Computed values

Calculations on an O atom (neighbours Ga at 1.81 Å (which has 4 O), Zn at 1.93 Å (4 O), Ga at 2.21 Å (5 O); 2.85 Å from the defect) at interstitial H (charge -1; as H on metal; nearest metals Zn at 1.6 Å, Zn at 1.7 Å, Ga at 2.7 Å, Zn at 3.0 Å and Ga at 3.5 Å) in amorphous oxide of Ga and Zn in the atomic ratio 1:2 with LAK on r2SCAN geometries (remark: such values missed their lab check; a learned potential made the glass; usually not the lowest form at this charge; includes a lasting rearrangement of the glass) yield a C_Q (e²qQ/h) of ¹⁷O of -4.99 MHz and a quadrupolar asymmetry parameter η<sub>Q</sub> of 0.77.
Calculations on the band of the wag of CH2 bonded to C and N (3 modes per cell) at the reacting site after the step Si-H* + Hf(NEtMe)4 → Si-Hf(NEtMe)3* + HNEtMe on H-passivated Si<sub>0.5</sub>Ge<sub>0.5</sub>(100)-2×1 surface with one H atom per dimer atom (cell area 1.2 nm²) with DFT-PBEsol (remark: not checked against measurements; one random arrangement of the alloy; the product may have lower forms; rough, from few k-points) yield an I<sub>IR</sub> per cell (in-plane, x + y) of 45 km/mol.
With LAK on r2SCAN geometries, we obtain for an O atom (bonded to 3 Zn at 1.94 to 1.95 Å) in amorphous oxide with a metal composition of In:Ga:Zn = 1:1:4 (defect-free quenched configuration #6) (remark: such values missed their lab check; a learned potential made the glass; the sign means little, as η is near 1) a C_Q (e²qQ/h) of ¹⁷O of -2.00 MHz.
Calculations on O<sub>2</sub>(ads) → 2 O(ads) on Ru(0001) covered with 5.9 CH<sub>3</sub> nm⁻² (surface cell area 1.02 nm²) with harmonic transition-state theory on rev-vdW-DF2 (remark: this method missed its lab check on clean surfaces' barriers; any barrier to entering the layer is left out) yield a log10 of the reactive sticking coefficient at 300 °C, neglecting site blocking by the layer of 0.0.
Calculations on an In atom (bonded to 5 O; 3.43 Å from the defect) at interstitial H (charge -1; as H on metal; nearest metals Zn at 1.6 Å, In at 1.9 Å, In at 3.0 Å, In at 3.4 Å and In at 3.5 Å) in amorphous oxide with a metal composition of In:Ga:Zn = 3:1:1 with DFT-r2SCAN (remark: not checked against measurements; a learned potential made the glass; usually not the lowest form at this charge; without the cell's charged background, about 0.2 eV higher per unit of positive charge; with the core hole its sign may differ) yield an initial-state In 1s core-level shift (CLS) from the mean In binding energy in the defect-free film of 0.15 eV and an initial-state In 1s core-level shift (CLS) from the same atom's binding energy in the pristine structure of 0.04 eV.
Calculations on a freestanding 0.83 nm (110) film of PtAl<sub>2</sub> intermetallic in #225 (number of atomic layers: 4, T: 300 K, transport axis: [1-10]) with DFT-r2SCAN (remark: not checked against measurements) yield a ballistic conductance per unit width of 7.14 G₀/nm, a ballistic conductance per unit cross-sectional area of 0.663 ×10¹⁵ S/m², a conductance per unit cross section relative to bulk in the ballistic limit of 0.745 and a relative conductivity σ/σ<sub>bulk</sub> (constant-τ approximation, same τ for both) of 0.522.
Calculations on a substitutional Sc impurity at the Hf site neighboring a H interstitial defect in hafnium zirconium oxide HfZrO<sub>4</sub> in #7 (polar orthorhombic phase, Hf and Zr in alternate (001) planes, charge +1, spin 1/2, about C1 symmetry, nucleus: O with 2 Hf at 2.02 to 2.23 Å and 1 Zr at 2.17 Å, 2.57 Å from the atom with the most spin) with PBEsol on HSE06 geometries yield a ¹⁷O A<sub>iso</sub> of -10.3 MHz, a ¹⁷O anisotropic HFCC A<sub>aniso</sub> (A∥ = A<sub>iso</sub> + 2A_aniso) of -21.3 MHz, an oxygen-17 quadrupole coupling constant (QCC) of 1.86 MHz and a N↑ − N↓ in the atom's Voronoi cell of 0.137 electrons.
Calculations on the band of the symmetric C-H stretch of CH3 bonded to Si (3 modes per cell) at the reacting site after the step SiMe3(NMe2) → SiMe3* + NMe2* on adsorbate-free Cu(111) (cell area 0.9 nm²) with DFT-PBEsol (remark: not checked against measurements; the product may have lower forms) yield an out-of-plane IR intensity per cell of 6.9 km/mol.
Calculations on brittle cleavage along a (111) sheet of S solutes occupying Si lattice sites in cobalt silicide CoSi<sub>2</sub> in #225 (fluorite lattice, S sheet at 2.05 per nm² = 1 per 4 2D primitive cells, neutral cell, interplanar spacing at the cut 1.53 Å, Si termination on both cleaved faces) with PBEsol on rescaled r2SCAN geometries (remark: not checked against measurements) yield a rigid ΔW<sub>sep</sub> per S atom (doped minus pure crystal) of -1.71 eV, a σ<sub>max</sub> of the rigid traction–separation curve (estimated at the r²SCAN peak position) of 25.8 GPa and an estimated change in peak cohesive stress (σ<sub>max</sub> − σ<sub>max</sub>,pure)/σ<sub>max</sub>,pure at the r2SCAN peak-traction opening of -11.5 %.
Calculations on interstitial H near the interface of pseudomorphic Si on Si0.75Ge0.25(001) (4.1 Å into the Si from interface 1, bonded to 2 Si at charge +1, bonded to 1 Si at charge -1) with DFT-r2SCAN (remark: one site in one model; the same calculation in HSE06 missed its lab check) yield an effective correlation energy U (negative for negative-U behavior), charge state 0 of -0.05 eV.
With LAK on r2SCAN geometries, we obtain for InGaZnO<sub>4</sub> (R3m) doped with tin to 7.7×10²⁰ atoms/cm³ (6.25% of the zinc sites) (crystalline, separate Ga and Zn layers, periodic dopants (q = 0), undoped r2SCAN cell, w/o SOC) (remark: not checked against measurements; the Fermi level is uncertain) an E<sub>F</sub> − E<sub>C</sub> of 1.375 eV.
With r2SCAN+rVV10, we obtain for a surface Ge atom (bonded to 3 Ge, and to Hf of the adsorbate; 0.5 Å below the adsorbate-free surface's top heavy atom) beside intact adsorbed HfI4 on bare Ge(100), with buckled dimers (p(2×2)) (coverage 0.78 per nm²) a length of the shortest germanium–germanium bond of 2.44 angstrom, a maximum Ge–Ge bond length of 2.60 angstrom and a r(Ge_surf–Hf_ads) of 2.65 angstrom.
Calculations on a C atom (in C2H5N; bonded to 3 H and N) of reacted SiMe2(NMe2)2 (split into C4H12NSi (on Ta), C2H5N (on Ta) and H (on Ta)) on bare Ta(110) (coverage 0.81 per nm²) with r2SCAN+rVV10 (remark: other products may be lower) yield a smallest bond length d(C–H) of 1.09 angstrom, a d<sub>max</sub>(C–H) of 1.10 angstrom, a r(C-N) of 1.47 angstrom and a vertical offset Δz from the highest non-H atom of the pre-adsorption surface of 2.9 angstrom.
With DFT-r2SCAN, we obtain for an O atom (bonded to 1 W at 2.10 Å and 2 Hf at 2.13 to 2.17 Å; 2.5 Å from the defect's centre; 2.2 Å into the monoclinic HfO2(010) from the electrode's outer plane) at an O vacancy (3.9 Å into the monoclinic HfO2(010) from the electrode's outer plane) in a stack of monoclinic-phase HfO<sub>2</sub>(010) capacitor with W(110) electrodes and 5.6 excess O atoms per nm² (remark: one small model of the interface; includes a wider rearrangement of the stack) a ground-state QTAIM charge of O of -1.31 e and an occupancy gain of the atom carrying the core hole (states within about ±1 eV of E<sub>F</sub>) of -0.02.
Calculations on an added nitrogen atom in amorphous Ti<sub>35</sub>Si<sub>22</sub>N<sub>43</sub> (in one cell, at the most stable site, with nearby atoms Si 1.75, Si 1.76, Si 1.77, Ti 2.26 Å away, without zero-point energy) with RPBE on rescaled r2SCAN geometries (remark: not checked against measurements; a most stable site has a host atom moved to another place, and a lower one may have been missed; a learned potential made the glass) yield an absorption energy per atom at the most stable site relative to N<sub>2</sub> gas of -1.32 eV.
Calculations on Pd on Al's site in CuAu-ordered GaAlAs2 in P-4m2 (an ordered alloy) with DD-RSH-CAM yield a highest stable charge state of 1 e and a lowest stable charge state of -2 e.
With r2SCAN with semicore states, we obtain for an In atom (bonded to 5 O at 2.05 to 2.24 Å) in amorphous In-Zn oxide (In:Zn = 1:3) (defect-free, quenched sample 6) (remark: such values missed their lab check, which had only other elements; a learned potential made the glass; the sign means little, as η is near 1) a QCC C_Q for In-115 of 138 MHz.
Calculations on Zn on Al's site next to a vacancy of Al in alpha-Al2O3 in R-3c (in its lowest form at each charge) with DFT-HSE06 (remark: the pair may not be bound; the supercell may bias an open shell's anisotropy; not checked against measurements) yield a ∂E^f/∂ε<sub>biax</sub>, (001) plane, tensile ε > 0, q = -3, E<sub>F</sub> = VBM of -478 meV/%, a lowest slope of formation energy vs. tensile strain among defect orientations, uniaxial stress along [100], charge -3, Fermi level at the valence band maximum of -180 meV/% and a maximum strain derivative of the defect formation energy over orientations, uniaxial tension along [100], charge state -3, Fermi level at the VBM of -148 meV/%.
With DFT-HSE06, we obtain for a substitutional As impurity at the Zn site in zinc tin oxide Zn<sub>2</sub>SnO<sub>4</sub> in #91 (Wyckoff 4a site, 6-fold coordinated by O, mean neighbour distance 2.13 Å) (remark: this charge state isn't settled) a nearest-neighbour As–O distance, charge state +3 of 1.83 angstrom, a displacement of As from the lattice site in charge state +3 of 0.09 angstrom, a nearest-neighbour As–O distance, charge state +1 of 1.86 angstrom and a displacement of As from the lattice site in charge state +1 of 0.09 angstrom.
With G0W0@ωB97X-D3(BJ)//ωB97X-D3(BJ), we obtain for gaseous GaBr3(NCMe) (name: (acetonitrile)tribromogallium) (remark: not checked against measurements) a binding energy of the occupied level numbered 2 from the HOMO, degenerate sets counted once of 10.2 eV, a binding energy of the occupied level numbered 3 from the HOMO, degenerate sets counted once of 10.4 eV, a binding energy of the occupied level numbered 4 from the HOMO, degenerate sets counted once of 10.6 eV, a binding energy of the occupied level numbered 5 from the HOMO, degenerate sets counted once of 11.7 eV, a binding energy of the occupied level numbered 6 from the HOMO, degenerate sets counted once of 13.7 eV and a binding energy of the occupied level numbered 7 from the HOMO, degenerate sets counted once of 14.7 eV.
With DFT (LDA), we obtain for perovskite CaTiO<sub>3</sub> with 1 N and 1 F both substituting for O per 8 formula units (minimum-energy configuration among those sampled, fully optimized, P1 symmetry, a ≤ b ≤ c in pseudocubic notation) (remark: the same calculation in r2SCAN+rVV10 missed its lab check; functionals disagree on how polar it is) a soft-mode frequency (E ∥ a) of 152 cm⁻¹ and a soft-mode share of the a-axis lattice permittivity of 0.13.
With PBE0-D3(BJ)//ωB97X-D3(BJ), we obtain for the homogeneous gas-phase protolytic reaction between ZrCl<sub>4</sub> and HBr producing ZrBrCl<sub>3</sub> and HCl (remark: the same calculation in ωB97M-V missed its lab check on activation energies) an activation enthalpy at 298 K relative to the separated reactants on the singlet surface of 10.3 kJ/mol.
With r2SCAN+rVV10//rev-vdW-DF2, we obtain for the reaction H2* → 2 H* on Si-terminated tetragonal WSi2(112) precovered with 14.5 Si per nm² (surface cell area 1.24 nm²) (remark: the same calculation in rev-vdW-DF2 missed its lab check on clean surfaces' barriers; the surface itself rearranges; the layer rearranges into a lower form than its reference; an adsorbed state may be short-lived; the search may have missed a lower arrangement of the layer) a forward barrier E<sub>a</sub>,fwd, referenced to the adsorbed reactant of 0.52 eV.
With HSE06 at r2SCAN's lattice, we obtain for a substitutional Fe impurity at the Ga site neighboring a substitutional Mg impurity at the Ga site in gallium nitride GaN (charge -1, Cs symmetry, local vibrational mode: the highest of 3, in a phonon gap) (remark: its lab check passed, but had no case like this) a mode frequency (harmonic) of 375 cm⁻¹.
With PBEsol ΔSCF on r2SCAN+rVV10 geometries, we obtain for a B atom (in BCl2; bonded to 2 Cl, and to N and Ti of the surface) of the adsorbed product of the step BCl3 → BCl2* + Cl* on bare TiN(100) surface (coverage 0.86 × 10¹⁴ cm⁻²) (remark: its lab check passed, but had no case like this; the product may have lower forms) a binding energy of the B 1s photoemission line (zero at the Fermi level, calibrated using one measured line) of 190.70 eV.
Calculations on gaseous SiF3(OtBu) (name: (tert-butoxy)trifluorosilane) with CCSD(T)//ωB97X-D3(BJ) (remark: not checked against measurements) yield an IP_vert of 11.42 eV, an AIE of 10.30 eV, an adiabatic EA (anion relaxes to weakly associated fragments) of 0.14 eV and a vertical detachment energy of the anion (weakly bound fragments) of 3.37 eV.
With harmonic transition-state theory on optB88-vdW//rev-vdW-DF2, we obtain for the reaction Co(CH3C(CH2)CH3)(tmeda)Cl* → Co(tmeda)Cl* + CH3C(CH2)CH3* on Al/Co-terminated CoAl(110) (tmeda: tetramethylethylenediamine) (remark: the same calculation in rev-vdW-DF2 missed its lab check on barriers) a log10 of the reverse reaction rate per site in s⁻¹ at unit coverages and 300 °C of 0.1.
Calculations on a Zn atom (bonded to 5 O at 1.89 to 2.35 Å) in amorphous oxide with a metal composition of In:Ga:Zn = 5:1:6 (defect-free quenched configuration #7) with r2SCAN with semicore states (remark: such values missed their lab check; a learned potential made the glass) yield a ⁶⁷Zn C_Q of -30.2 MHz.
Calculations on (100) cleavage of barium tin oxide BaSnO<sub>3</sub> in #221 (cubic perovskite structure, cleaved across a 2.07 Å interlayer gap, exposing an Ba,O layer on one surface and an Sn,O layer on the opposite surface) with DFT-r2SCAN yield a surface broken bond density D<sub>b</sub> of 29.3 per nm² and a longitudinal modulus along the plane normal of 292 GPa.
With r2SCAN+rVV10, we obtain for one P atom on suspended single-layer hexagonal BN containing a one-ring (six-atom) vacancy with 6 edge atoms each passivated by a single H (remark: not checked against measurements; roughly relaxed, and needn't be a minimum or a saddle) an energy at the narrowest point of the widest pore, relative to the free atom of 1.42 eV.
Calculations on a substitutional Co impurity at the Ti site in anatase (TiO<sub>2</sub>) (net magnetization 1 μB (q = 0), 2 μB (q = -1), metastable geometry for q = -1) with HISS (remark: the same atoms are lower as another defect; a lower electronic state was found; such values missed their lab check) yield a vertical emission energy for radiative electron capture at charge state 0 of 1.77 eV and a vertical optical transition energy for electron ionization at q = -1 of 4.00 eV.
Calculations on a C atom (in C10H31N5Ta; bonded to 3 H and N; one of 10 alike) of reacted Ta(NMe2)5 (turned into C10H31N5Ta (with H from the slab, on O)) on surface-hydroxylated m-ZrO<sub>2</sub>(-111) (4.5 OH_br/nm²) (coverage 0.75 × 10¹⁴ cm⁻²) with r2SCAN on r2SCAN+rVV10 geometries (remark: other products may be lower) yield a ground-state QTAIM charge of C of 0.41 e, a final-state partial charge on C from Bader analysis, including the charge of the core hole of -0.73 e, a gain in QTAIM electron population of the adsorbate due to the core hole (exaggerates the charge transfer) of 0.09 and a range of initial-state C 1s core-level shifts among like atoms (max − min) of 0.33 eV.